{"compound": "ordered InSe0.5S0.5", "system": "two-dimensional (2D) nanosheet", "method": "LAK", "remark": "doubtful", "E_vac − E_CBM [eV]": 4.35}
{"compound": "molybdenum disulfide", "system": "two-dimensional (2D) nanosheet", "method": "HSE06@PBE", "E_vac − E_CBM [eV]": 3.71}
{"compound": "Bi2 Se1 Te2", "system": "two-dimensional (2D) nanosheet", "method": "PBE", "E_vac − E_CBM [eV]": 4.61}
{"compound": "ordered GeS0.5Se0.5", "system": "two-dimensional (2D) nanosheet, +4% uniaxial strain along a shortest lattice vector, other dimensions held", "method": "rev-vdW-DF2", "E_vac − E_CBM [eV]": 3.71}